Hf(NMe2)4 adsorbed on hydroxylated bixbyite In2O3(111), with 3.4 bridging OH per nm², coverage 0.56 × 10¹⁴ cm⁻², molecular state; r2SCAN+rVV10 (remark: at best metastable, as a reacted form is lower in r2SCAN+rVV10; a bond of the surface opens); shortest N_ads–In_surf bond distance: 2.28 angstrom; shortest Hf_ads–O_surf bond distance: 2.21 angstrom; maximum adsorption-induced Hf–N bond length change: 0.207 angstrom; maximum adsorption-induced C–N bond length change: 0.028 angstrom; maximum adsorption-induced C–H bond length change: -0.013 angstrom
SiH3(NMe2) adsorbed on bare InP(110), coverage 0.68 per nm², intact; r2SCAN+rVV10; shortest N_ads–In_surf bond distance: 2.38 angstrom; maximum adsorption-induced Si–N bond length change: 0.093 angstrom; maximum adsorption-induced C–N bond length change: 0.025 angstrom; maximum adsorption-induced Si–H bond length change: -0.013 angstrom